When an In atom (bonded to 6 O; to 4 O without the defect; 2.63 Å from the defect) at interstitial H (charge +1; as a hydroxyl; nearest metals Zn at 2.6 Å, In at 2.6 Å, In at 2.7 Å, Ga at 3.3 Å and Ga at 3.6 Å) in amorphous InGaZnO4 of low density (4.75 g/cm³) is calculated with r2SCAN (remark: not checked against measurements; a learned potential made the glass; includes a lasting rearrangement of the glass; without the cell's charged background, about 0.2 eV higher per unit of positive charge; with the core hole its sign may differ), the In 1s XPS binding energy shift (initial-state approximation) referenced to the mean of all In sites in the defect-free film is 0.78 eV and the change in the atom's initial-state In 1s binding energy on introducing the defect is 0.36 eV.